PBEsol on rescaled r²SCAN geometries predicts that cleavage along a (100) plane doped with Te at Mo sites in cubic Mo (space group Im-3m) (Γ_Te = 2.52 nm⁻² (1 per 4 primitive 2D cells), cell charge q = 0, cleaved between atomic planes spaced by 1.58 Å) (remark: not checked against measurements; may be of another magnetic state) has a relaxed cleavage energy (sum over both faces) of 5.67 J/m2.
RPBE on rescaled r²SCAN geometries predicts that cleavage on the (01-12) plane of Ni2Al3 (space group P-3m1) (D513 structure, cut between atomic planes 1.83 Å apart, with Ni and Al outermost on both sides) (remark: not checked against measurements; the indices depend on the axes' setting, which may be turned 180° about c from the usual one) has a work of cleavage into two relaxed (1×1) surfaces of 3.34 J/m2, a rigid decohesion energy (sum over both surfaces, no relaxation) of 3.43 J/m2 and a maximum traction under rigid separation (estimated at the r2SCAN peak-traction opening) of 23.8 GPa.
RPBE on rescaled r²SCAN geometries predicts that (101) cleavage of tetragonal IrO2 (space group P4_2/mnm) (structure type: rutile, bulk interlayer distance at the cut: 0.99 Å, termination: O on each side) (remark: not checked against measurements) has a work of cleavage into two relaxed (1×1) surfaces of 2.71 J/m2, a rigid decohesion energy (sum over both surfaces, no relaxation) of 3.35 J/m2 and a maximum traction under rigid separation (estimated at the r2SCAN peak-traction opening) of 37.4 GPa.
r²SCAN+rVV10 on r²SCAN geometries gives cleavage through a sheet of Zn on Ru sites in the (0001) plane of Ru (space group P63/mmc) (3.95 Zn per nm² or 1 per 4 primitive cells of the plane, neutral cell, cut between atomic planes 2.13 Å apart) (remark: not checked against measurements; r2SCAN probably overstates the clean faces' magnetism) a relaxed cleavage energy (sum over both faces) of 5.69 J/m2.